| Crystal | Case | Theory | Remark | Result |
|---|---|---|---|---|
| dissociation of adsorbed HCOOH into adsorbed HCOO and H on Ru(10-15) with 1.8 preadsorbed Cp ligands per nm² | 1.69 nm² cell | optB88-vdW//rev-vdW-DF2 | the same calculation in rev-vdW-DF2 missed its lab check on clean surfaces' barriers; any barrier to entering the layer is left out | energy of the transition state relative to the gas-phase reactant -0.89 eV |
| dissociation of adsorbed MoO2F2 into adsorbed MoO2F and F on Al-precovered Mo(110) (14.3 Al atoms per nm²) | 1.12 nm² cell | r2SCAN+rVV10//rev-vdW-DF2 | the same calculation in rev-vdW-DF2 missed its lab check on clean surfaces' barriers | energy of the transition state relative to the gas-phase reactant -4.02 eV; energy of the transition state less that on the clean surface, both relative to the gas 0.09 eV |
| the reaction Rh(CH2CHCHCH2)(Cp)* → Rh(CH2CHCCH2)(Cp)* + H* on Rh(111) precovered with 10.2 O per nm² | 1.57 nm² cell | RPBE//rev-vdW-DF2 | any barrier to entering the layer is left out | energy of the transition state relative to the gas-phase reactant 1.38 eV |
| the reaction Si2H6* → 2 SiH3* on Ir(111) precovered with 2.5 Me-amd per nm² | 1.61 nm² cell, Me-amd: N,N'-dimethylacetamidinate | optB88-vdW//rev-vdW-DF2 | the same calculation in rev-vdW-DF2 missed its lab check on clean surfaces' barriers; the path may rise further; any barrier to entering the layer is left out; only an estimate, as no saddle converged | energy of the transition state relative to the gas-phase reactant 0.05 eV |